First-principles data

According to HISS, the (010) surface of InGaAl2N4 (C2/m) (6.0 Å film) has a calculated direct gap E_g,dir of 1.153 eV.

According to WC, CuSiP2 (I-42d) has a DOS near E_F (about ±0.4 eV) of 0.483 states/eV per atom.